When the aqueous cleavage of the Si-H bond of Si(SiH3)(PH2)(OH)-H (a cluster model of silicon with phosphorus) by OH⁻ (3 additional explicit water molecules, 1 M etchant, associative mechanism) is calculated with LC-ωPBE-D3(BJ)/SMD//B3LYP-D4 (remark: this method missed its lab check), the reactant-complex free energy at 25 °C, referenced to the free reactants is -12.9 kJ/mol, the Gibbs free energy difference ΔG at 25 °C of transition state 1 (Si-O formation accompanied by H transfer) with respect to the sum of the isolated reactants is 42.6 kJ/mol, the ΔG(INT1, adduct) at 25 °C relative to separated reactants is 8.7 kJ/mol, the Gibbs energy at 25 °C of the second transition state, where the silicon–hydrogen bond breaks, referenced to infinitely separated reactants is 43.3 kJ/mol, the relative free energy of the bond-cleaved second intermediate bearing a new group on its center (25 °C, sum of isolated reactants set to zero) is 28.3 kJ/mol and the ΔG(TS3, H transfer) vs. separated reactants at 25 °C is 27.8 kJ/mol.
When a surface Si atom (bonded to 3 Si, and to N of the adsorbate; 1.2 Å below the adsorbate-free surface's top heavy atom) beside reacted NF3 (split into FN (on Si) and 2 × F (on Si)) on silicon (100) surface in the 2×1 reconstruction with one hydrogen atom bonded to each dimer atom (0.85 nm⁻² coverage) is calculated with r2SCAN ΔSCF on r2SCAN+rVV10 geometries (remark: other products may be lower), the Si 2p3/2 XPS binding energy referred to the vacuum level of the surface before adsorption and calibrated to a single measured peak is 104.58 eV, the EB(Si 2p3/2) − EB(substrate Si 2p3/2) is 0.73 eV, the initial-state Si 2p3/2 chemical shift referenced to the substrate signal is 0.46 eV and the relaxation contribution to the Si 2p3/2 chemical shift with respect to the substrate peak is 0.27 eV.
When an O vacancy with added H near the interface of amorphous Al2O3 on amorphous InGa3Zn2O8 (2.6 Å into the amorphous InGa3Zn2O8 from interface 1) is calculated with hybrid DFT (HSE06) (remark: one site in one model; the passivant doesn't stay bonded at the defect; not checked against measurements), the H binding energy at fixed charge state q = +1 (free-atom reference, positive = bound) is 3.18 eV and the energy released on binding a free H atom, with the Fermi level at the conduction-band minimum of amorphous InGa3Zn2O8 is 2.39 eV.
When interstitial C at the Σ9 (221)[1-10] symmetric tilt grain boundary in CsCl-type NiAl (1.35 solute atoms per nm²) is calculated with RPBE (remark: not checked against measurements; a lower structure may exist), the minimum E_seg with respect to an equivalent bulk NiAl site (negative if bound) is -0.98 eV.
When a surface O atom (bonded to 2 Zn, and to Hf of the adsorbate; 0.3 Å above the adsorbate-free surface's top heavy atom) beside the adsorbed product of the step Hf(NMe2)4 → Hf(NMe2)3* + NMe2* on bare wurtzite ZnO(10-10) (coverage 0.75 per nm²) is calculated with r2SCAN ΔSCF on r2SCAN+rVV10 geometries (remark: its lab check passed, but had no case like this; the product may have lower forms), the O 1s XPS binding energy referred to the vacuum level of the surface before adsorption and calibrated to a single measured peak is 535.64 eV, the EB(O 1s) − EB(substrate O 1s) is 0.17 eV, the initial-state O 1s chemical shift referenced to the substrate signal is 0.27 eV and the relaxation contribution to the O 1s chemical shift with respect to the substrate peak is -0.10 eV.
When the reaction AlMe3 → AlMe2* + Me* (AlMe3 = trimethylaluminium) on bare (111) face of copper (in-plane cell area 0.88 nm², pressure of the gas 10 Pa) is calculated with transition-state theory on optB88-vdW//r2SCAN+rVV10 (remark: r2SCAN+rVV10 missed its lab check on sticking probabilities; a lower path may exist; the product can fall back, so it assumes a further step that takes 1 s), the log10 of the net rate per site in s⁻¹ at 150 °C, for this reaction in the absence of competing ones is -4.8, the log10 of the net rate per site in s⁻¹ at 250 °C, for this reaction in the absence of competing ones is -6.3, the log10 of the net rate per site in s⁻¹ at 350 °C, for this reaction in the absence of competing ones is -7.3 and the log10 of the net rate per site in s⁻¹ at 450 °C, for this reaction in the absence of competing ones is -8.0.
We ran hybrid DFT (HSE06) on tellurium on the arsenic site in gallium arsenide (GaAs) (charge state +1) and found that its Te–Ga distance to the 4 nearest Ga neighbors is 2.67 Å and its harmonic tellurium–gallium stretch constant for the 4 closest gallium atoms is 4.1 eV/Å².
We ran hybrid DFT (HSE06) on a vacancy on an inner site of N in free-standing monolayer WSi2N4 (remark: such values missed their lab check) and found that its charge-state transition level (+1/0) referenced to the VBM is 0.94 eV, its charge-state transition level (+1/0) under the CBM is 1.69 eV, its vacuum-aligned ε(+1/0) is -4.54 eV, its charge-state transition level (0/−1) referenced to the VBM is 1.70 eV, its charge-state transition level (0/−1) under the CBM is 0.94 eV and its vacuum-aligned ε(0/-1) is -3.79 eV.
When a Si dangling bond (backed by three Si, a centre of the Pb family) near the interface of HfO2/SiO2 stack on Si(110) (0.9 Å below the upper SiO2/Si(110) interface (interface 1), in the Si) is calculated with hybrid DFT (HSE06) (remark: one site in one model), the total spin moment in charge state 0 is 1 μB, the d_min of the Si atom (bond to Si, q = 0) is 2.298 Å, the IAO charge on the silicon atom (q = 0) is -0.09 e and the Hirshfeld spin population of the most spin-polarized atom, Si, charge state 0 is 0.52 μB.
We ran ωB97M-V/SMD//B3LYP-D4 on H3O⁺-promoted hydrolysis of the Si–O bond in the Ga silicate model cluster Si(OH)3-OGa(OH)2(H2O) in water (3 additional explicit water molecules, 1 M etchant, associative mechanism) (remark: this method missed its lab check; the metal has fewer neighbors than in many solids, so may react far more easily than its film; the metal may hold too few waters; forms with a further bridge, which can be much lower, were left out) and found that its gas-phase electronic contribution to the activation free energy at 25 °C is 55.4 kJ/mol, its continuum solvation contribution to the Gibbs energy of activation at 25 °C is 11.8 kJ/mol, its ZPE correction to the activation free energy at 25 °C is -8.0 kJ/mol, its thermal correction to ΔH‡ at 25 °C (ZPE not included) is -3.3 kJ/mol and its entropy correction (-TΔS) to the Gibbs activation energy at 25 °C is 6.1 kJ/mol.
We ran HSE06-D3(BJ) on the band of the bend of OH bonded to two Al (the highest in wavenumber of 3 such; one mode per cell) at the reacting site after the step O-H* + SiMe3Cl → O-SiMe3* + HCl on hydroxylated α-Al2O3(0001), with 15.3 bridging OH per nm² (1.4 nm² cell) (remark: such values missed their lab check in r2SCAN+rVV10; the product may have lower forms) and found that its ν̃_harm is 1054 1/cm.
We ran hybrid DFT (HSE06) on Zr-site Si in TiN(111)/o-phase Hf0.5Zr0.5O2/TiN(111) (2.1 Å from the electrode's outermost atomic layer at interface 1, bonded to 6 O, 6.3×10¹³ cm⁻²) (remark: one site in one model; the defect moves or rebonds away from this site; includes another atom's leaving its site; includes a wider rearrangement of the stack; the oxide holds a little charge at the Fermi level; run without spin; only its sign was checked against measurements) and found that its change in the barrier to electrons at the gate electrode (positive when the effective work function goes up) is 0.10 eV.